With HSE06+D3(BJ), we obtain for Mo2TaVSe8 in Pmm2 a DOS within ~0.4 eV of EF of 0.202 states/eV per atom, an electron spin polarization in an energy window around EF of -19.45 % and a largest single-site spin moment (m_max) of 1.141 Bohr magnetons.
With rMS-RPBEl, we obtain for orthorhombic MnGeSb2O8 in No. 65 (remark: not the ground state) a DOS within ~0.4 eV of EF of 0.125 states/eV per atom, an electron spin polarization in an energy window around EF of 79.67 % and a largest single-site spin moment (m_max) of 4.349 Bohr magnetons.
Calculations on CaFeIrGe2 in F222 (F222 order) with PBEsol (remark: doubtful: it relaxed to a cell whose proportions differ from the given one's by over 8%) yield a DOS within ~0.4 eV of EF of 0.646 states/eV per atom, an electron spin polarization in an energy window around EF of -18.75 %, a largest single-site spin moment (m_max) of 0.555 Bohr magnetons and a relative energy vs. I-4m2 ordering of -11.11 meV per atom.
Calculations on Sc6SnGeSe4 in C2/m (on the lattice of Sc6SnGeS4) with r²SCAN+rVV10 yield a DOS within ~0.4 eV of EF of 0.423 states/eV per atom.
Calculations on orthorhombic SnPd2Sb in No. 38 with mBEEF (remark: doubtful) yield a DOS within ~0.4 eV of EF of 0.337 states/eV per atom.
Calculations on PI5 in P4/nmm (at 2 GPa) with rev-vdW-DF2 (remark: doubtful) yield a DOS within ~0.4 eV of EF of 0.689 states/eV per atom.
Calculations on triclinic AuAg3Sb4Te4 in No. 2 (P-1 chemical order, 50% hetero-pairs) with HSE06 yield a DOS within ~0.4 eV of EF of 0.231 states/eV per atom.
Calculations on monoclinic Bi5Sn2Ba4 in No. 10 with LDA yield a DOS within ~0.4 eV of EF of 0.506 states/eV per atom.
With HSE06+D3(BJ), we obtain for triclinic C10H6Br2AuI4N2 in No. 2 (remark: doubtful: the average over energy may be far from the value at the Fermi level itself, and can even change the other way) a DOS within ~0.4 eV of EF of 0.112 states/eV per atom.
With TM, we obtain for TiNi3Ge2 in P63/mmc (-1.6% uniaxial strain along [0001]) a DOS within ~0.4 eV of EF of 0.694 states/eV per atom.
With N12, we obtain for Sr4Ag6AlGa in Fmm2 a DOS within ~0.4 eV of EF of 0.556 states/eV per atom.
Calculations on trigonal In4Ag3Ni5 in No. 156 ([11-20] axis strained uniaxially by +4.5%) with v2-sregTM yield a DOS within ~0.4 eV of EF of 0.612 states/eV per atom.
Calculations on monoclinic ordered Hf0.5Ti1.5CoAu in No. 8 (pressure: 10 GPa) with WC yield a DOS within ~0.4 eV of EF of 0.844 states/eV per atom.
Calculations on tetragonal PtMn3 in No. 115 ([100] axis strained uniaxially by -0.8%) with PBEsol yield a DOS within ~0.4 eV of EF of 1.082 states/eV per atom, a largest single-site spin moment (m_max) of 2.582 Bohr magnetons, a strain energy of 0.421 meV per atom and a uniaxial stress σ (positive in tension) of -1.327 GPa. Experiment gives unstrained PtMn3 (phase not stated) an ordered moment of 3 μB (for Mn, triangular structure, neutron diffraction).
With PBEsol, we obtain for Fe3Ir2Pt4Ni3 in P2/m (on the lattice of Fe3Co2Pt4Ni3) a DOS within ~0.4 eV of EF of 1.087 states/eV per atom, an electron spin polarization in an energy window around EF of -12.76 % and a largest single-site spin moment (m_max) of 2.920 Bohr magnetons.
With SOGGA11, we obtain for BaCa3Rh6Cu2 in R3m (-3.6% uniaxial strain along [0001], other dimensions held) a DOS within ~0.4 eV of EF of 0.908 states/eV per atom.
Calculations on hexagonal MoNb2TaS8 in No. 187 ([1-100] axis strained uniaxially by +4.5%) with r²SCAN+rVV10 yield a DOS within ~0.4 eV of EF of 0.508 states/eV per atom.
With MS2, we obtain for Sn3CuAu2 in R-3c a DOS within ~0.4 eV of EF of 0.350 states/eV per atom.
With PBEsol, we obtain for YCu2O4 in I41/a (+1.5% biaxial strain in the (001) plane) a DOS within ~0.4 eV of EF of 0.396 states/eV per atom, an electron spin polarization in an energy window around EF of 23.06 %, a largest single-site spin moment (m_max) of 0.232 Bohr magnetons, a strain energy of 3.631 meV per atom and a mean biaxial stress (tension positive) of 3.866 GPa.
Calculations on trigonal GaCrZrC in No. 156 with HSE06 yield a DOS within ~0.4 eV of EF of 0.244 states/eV per atom, an electron spin polarization in an energy window around EF of -9.50 % and a largest single-site spin moment (m_max) of 2.489 Bohr magnetons.
With PBEsol, we obtain for Sn4Zn4Se7Te in P3m1 a DOS within ~0.4 eV of EF of 0.223 states/eV per atom.
Calculations on UAu2 in Cmmm (+3% biaxial strain in the (001) plane) with LDA yield a DOS within ~0.4 eV of EF of 1.651 states/eV per atom, a strain energy of 32.70 meV per atom and a mean biaxial stress (tension positive) of 8.704 GPa.
Calculations on orthorhombic Ni6Pd5Mn in No. 25 with PBEsol (remark: doubtful) yield a DOS within ~0.4 eV of EF of 1.504 states/eV per atom and an electron spin polarization in an energy window around EF of -39.41 %.
Calculations on orthorhombic AlAu2Pd3 in No. 65 (-3% biaxial strain parallel to (001), zero out-of-plane strain) with PBEsol yield a DOS within ~0.4 eV of EF of 0.300 states/eV per atom, a strain energy of 35.41 meV per atom and a mean biaxial stress (tension positive) of -13.45 GPa.